Simulation summary

Q: What does BLYP give for the (0 1 0) surface plane of orthorhombic LaZn2GaGe (Imm2, #44) (8.6 Å thick) (remark: doubtful)?
A: The D(E) averaged from about 0.2 eV below to about 0.2 eV above EF is 0.529 states/eV per atom.

Task: estimate the HISS result for orthorhombic InAl3AsSb3 (Amm2, #38).
Answer: calculated largest energy gap near the Fermi level 1.280 eV and calculated highest occupied to lowest unoccupied eigenvalue gap 1.280 eV

Q: What does r2SCAN give for ZnAs2 (P21/c)?
A: The formation energy from the elements is -0.23 eV per atom.
When it is measured, the formation enthalpy is -7.6 kcal/mol (298 K).

Q: What does LDA give for cubic MgSc3N (Pm-3m, #221)?
A: The D(E) averaged from about 0.4 eV below to about 0.4 eV above EF is 0.943 states/eV per atom.

Q: What does HSE12s give for the (1 0 0) surface plane of tetragonal RuIr2Cu2Al4 (I-4m2, #119) (4.0 Å thick)?
A: The calculated energy gap is 0.17 eV.

Q: What does LDA give for RhNi3Si2 (Pmc21)?
A: The D(E) averaged from about 0.4 eV below to about 0.4 eV above EF is 0.324 states/eV per atom.

Q: What does LDA give for C substituting for N (site 1 of 8) in ZrTiN2 (P4mm) (12.5% C)?
A: The D(E) averaged from about 0.4 eV below to about 0.4 eV above EF is 0.406 states/eV per atom.

Q: What does r2SCAN give for a Sb_Bi center in orthorhombic Ti6NbBi (Amm2, #38) (sublattice concentration 1/4)?
A: The a is 4.538 Å, the lattice parameter b is 6.695 Å, the c lattice constant is 9.456 Å, the average distance from the dopant site to its 14 nearest neighbors is 3.080 Å and the change in average atomic volume is -0.689 %.

Q: What does r2SCAN+SOC give for vanadium replacing W in tetragonal TaWMo3 (I4mm, #107) (sublattice concentration 1/5)?
A: The substitution energy is -0.27 eV.

Task: estimate the MACE-MPA-0 (machine-learned potential) result for the (1 1 0) surface plane of tetragonal V3Ag2 (I4/mmm, #139) (6.4 Å thick).
Answer: γ_surf 1.50 J m⁻²

Task: estimate the HSE06 result for a neutral Ir_Ni center in a sheet of IrNi3Se8 (36-atom simulation cell).
Answer: D(E) averaged from about 0.4 eV below to about 0.4 eV above EF 0.336 states/eV per atom

Q: What does HSE06 give for the (101) surface of Sc3Cu2 (P4/mmm) (12.6 Å film)?
A: The calculated energy gap is 0.00 eV.

Task: estimate the HSE06 result for In substituting for Nb (5-fold site) in Ba2Nb5O9 (P4/mmm) (1 in 10).
Answer: substitution energy 3.17 eV

Q: What does PET-MAD-S 1.6 (machine-learned potential) give for a neutral v_P center (next to 3 Ti and 3 V) in trigonal TiV3C2P2 (P3m1, #156) (32-site supercell, all Δμ = 0 relative to the elemental phases)?
A: The defect formation enthalpy ΔHf is 2.21 eV.

Q: What does MS1 give for the (10-10) surface plane of rhombohedral Mg5In (R32, #155) (9.5 Å thick)?
A: The WF is 3.51 eV.

Q: What does r2SCAN+D3(BJ)+SOC give for a Bi_Se center (next to 2 Ti and 1 Zr) in monoclinic ZrTiSe4 (P2/m, #10) (doped with 6.25% bismuth)?
A: The D(E) averaged from about 0.4 eV below to about 0.4 eV above EF is 0.341 states/eV per atom.

Task: estimate the HSE06 result for a neutral V_Te center (site 2 of 2) in rhombohedral La4AsTe3 (R-3m, #166) (32-atom simulation cell).
Answer: D(E) averaged from about 0.4 eV below to about 0.4 eV above EF 0.461 states/eV per atom

Q: What does GAM give for the (1 0 0) surface plane of tetragonal U2Pt2In (P4_2/mnm, #136) (14.8 Å thick)?
A: The D(E) averaged from about 0.2 eV below to about 0.2 eV above EF is 1.841 states/eV per atom, the spin polarization ratio near the Fermi energy is 51.85 % and the largest atomic spin magnetic moment is 2.791 μ_B.

Q: What does r2SCAN+D3(BJ)-ATM give for a neutral Nb_As center in triclinic AsNbO4 (P-1, #2) (36-atom simulation cell)?
A: The M_tot per cell is 2 μ_B and the largest atomic spin magnetic moment is 0.588 μ_B.

Task: estimate the HSE06 result for a neutral V_O center in a sheet of CaPb2O2Cl2 (35-atom simulation cell).
Answer: thickness between the outermost atoms 3.777 Å, mean outward relaxation of the nearest neighbours around the defect -0.058 Å and maximum host-atom displacement Δr_max 0.218 Å

Task: estimate the LDA result for Ag4CuAuV2Te8 (I-4m2).
Answer: orientationally averaged effective hole mass (harmonic average) 0.359 m0 and formation energy referenced to the P-42m phases of Ag2CuVTe4 and Ag2AuVTe4 1.780 meV/atom

Task: estimate the r2SCAN result for the (010) surface of B5P2AsSb2 (Imm2) (5.1 Å film) (remark: doubtful: the cells may differ in a second way, such as a distortion that only some of them made, so their differences needn't come from the stated change).
Answer: calculated energy gap 0.00 eV

Q: What does PBEsol give for a neutral V_Mo center in tetragonal NbW3Mo2 (P4/mmm, #123) (24-atom simulation cell)?
A: The D(E) averaged from about 0.4 eV below to about 0.4 eV above EF is 0.591 states/eV per atom.

Q: What does HSE06 give for the (100) surface of SrO2 (Cmcm) (12.9 Å film)?
A: The calculated direct band gap is 3.989 eV.

Task: estimate the r2SCAN result for a Cl_Br center in rhombohedral RbZn2BO3Br2 (R32, #155) (sublattice concentration 1/8).
Answer: substitution energy -0.35 eV

Q: What does r2SCAN give for a neutral Fe_Co center in tetragonal Fe4Co2PtNi (P4/mmm, #123) (32-site supercell, all Δμ = 0 relative to the elemental phases) (remark: doubtful: it includes the strain energy of another functional's geometry)?
A: The defect formation enthalpy ΔHf is 0.18 eV.

Task: estimate the SevenNet-0 (machine-learned potential) result for orthorhombic Ag5Au3Al6 (Amm2, #38).
Answer: formation energy from the elements -0.19 eV per atom

Task: estimate the r2SCAN+rVV10 result for the (1 0 0) surface plane of orthorhombic Ti5Si (Cmmm, #65) (3.9 Å thick).
Answer: γ_surf 1.96 J m⁻²

Q: What does HSE06 give for a neutral V_K center (7-fold site) in orthorhombic K2CuBr3 (Pnma, #62) (48-site supercell, all Δμ = 0 relative to the elemental phases) (remark: doubtful: it includes the strain energy of another functional's geometry)?
A: The defect formation enthalpy ΔHf is 4.15 eV.

Task: estimate the r2SCAN result for a film with its surfaces parallel to the (001) planes of NiCu3 (thickness ≈ 13 Å, indexed as {10-10} in the underlying hexagonal cell).
Answer: WF 4.80 eV

Q: What does r2SCAN give for Fr3KBr3Cl (Amm2)?
A: The Hill shear modulus is 5.56 GPa, the modulus of elasticity (Hill average) is 14.55 GPa, the formation energy referenced to the Cmmm phases of Fr3KBr4 and Fr3KCl4 is 5.860 meV/atom, the VRH Poisson's ratio is 0.309, the aggregate compressional wave velocity VP is 2.145 km s⁻¹ and the transverse elastic wave velocity in the polycrystal is 1.127 km s⁻¹.

Q: What does r2SCAN give for the (110) surface of Y3Cu2Zn4 (C2/m) (7.9 Å film)?
A: The D(E) averaged from about 0.2 eV below to about 0.2 eV above EF is 0.844 states/eV per atom.